Simulation summary

Q: What does r2SCAN+rVV10 give for Tl3Tm2BiTe6 [C2/m]?
A: The average electron effective mass is 0.23 m0.

Q: What does r2SCAN+rVV10 give for C$_{36}$H$_{30}$I$_2$P$_2$Pd [P$\bar{1}$, triclinic]?
A: The average electron effective mass is 3.80 m0.

Q: What does r2SCAN+rVV10 give for Ca$_4$CdSe$_5$ [R$\bar{3}$m, rhombohedral]?
A: The average electron effective mass is 0.51 m0.

Q: What does r2SCAN+rVV10 give for Na$_2$PuBr$_2$Cl$_4$ [C2/m, monoclinic]?
A: The average electron effective mass is 30.00 m0.

Q: What does r2SCAN+rVV10 give for CsTiPS$_5$ [P$\bar{1}$, triclinic]?
A: The average electron effective mass is 3.20 m0.

Task: estimate the r²SCAN result for K2TlTaO4 [Fmm2].
Answer: average electron effective mass 2.30 m0

Q: What does r2SCAN+rVV10 give for NOF [P212121]?
A: The average electron effective mass is 4.70 m0.

Task: estimate the r²SCAN result for KTlCdF$_6$ [P312, trigonal].
Answer: average electron effective mass 0.79 m0

Task: estimate the r2SCAN+rVV10 result for K3Sc3PaS8 [R-3m].
Answer: average electron effective mass 0.99 m0

Task: estimate the r2SCAN+rVV10 result for Mg(NH$_3$)$_2$Cl$_2$ [C2/m, monoclinic].
Answer: average electron effective mass 0.42 m0

Q: What does r2SCAN+rVV10 give for RbBeP [Pnma, orthorhombic]?
A: The average electron effective mass is 1.30 m0.

Task: estimate the r2SCAN+U result for KEuMnO3 [Cmcm].
Answer: average electron effective mass 11.00 m0

Task: estimate the r²SCAN result for reidite (ZrSiO$_4$).
Answer: average electron effective mass 7.10 m0

Q: What does r2SCAN+U+rVV10 give for VMoO$_5$ [P4/n, tetragonal]?
A: The average electron effective mass is 1.80 m0.

Task: estimate the r²SCAN result for Ti$_2$Pt$_2$GeSi [Pm, monoclinic].
Answer: average electron effective mass 0.66 m0

Q: What does r2SCAN+rVV10 give for RbKSnCl$_4$ [I4mm, tetragonal]?
A: The average electron effective mass is 0.37 m0.

Q: What does r2SCAN+rVV10 give for C12H8Ag2N4 [C2/c]?
A: The average electron effective mass is 2.40 m0.

Q: What does r2SCAN+rVV10 give for C$_{13}$H$_{11}$BrN$_2$O [P$\bar{1}$, triclinic]?
A: The average electron effective mass is 12.00 m0.

Q: What does r²SCAN give for NiInIO$_6$ [P4$_2$nm, tetragonal]?
A: The average electron effective mass is 0.32 m0.

Task: estimate the r²SCAN result for Sr$_2$SnO(PO$_4$)$_2$ [C2/c, monoclinic].
Answer: average electron effective mass 0.70 m0

Task: estimate the r2SCAN+rVV10 result for KNaVSe$_3$ [C2/c, monoclinic].
Answer: average electron effective mass 3.00 m0

Task: estimate the r²SCAN result for SrAgIrF6 [P-31c].
Answer: average electron effective mass 0.61 m0

Q: What does r2SCAN+rVV10 give for Rb$_3$AgI$_2$ [I4/mmm, tetragonal]?
A: The average electron effective mass is 0.55 m0.

Q: What does r²SCAN give for CaC$_2$ [C2/m, monoclinic]?
A: The average electron effective mass is 0.46 m0.

Task: estimate the r²SCAN result for BaTi$_3$Nb$_4$O$_{17}$ [Cmcm, orthorhombic].
Answer: average electron effective mass 1.90 m0

Q: What does r²SCAN give for BaBiSbO$_6$ [P$\bar{3}$1c, trigonal]?
A: The average electron effective mass is 0.56 m0.

Task: estimate the r2SCAN+rVV10 result for Ba3P2 [Ia-3].
Answer: average electron effective mass 0.34 m0

Q: What does r2SCAN+rVV10 give for BaCa$_3$S$_4$ [P6$_3$/mmc, hexagonal]?
A: The average electron effective mass is 0.57 m0.

Task: estimate the r2SCAN+rVV10 result for C$_{11}$H$_{11}$NO$_4$ [P$\bar{1}$, triclinic].
Answer: average electron effective mass 21.00 m0

Task: estimate the r²SCAN result for Nd4Ge3S12 [R3c].
Answer: average electron effective mass 3.20 m0

Task: estimate the r²SCAN result for RbLiMgO$_2$ [C2/m, monoclinic].
Answer: average electron effective mass 0.43 m0

Q: What does r²SCAN give for SrZn$_2$(AsO$_4$)$_2$ [P2$_1$/c, monoclinic]?
A: The average electron effective mass is 0.44 m0.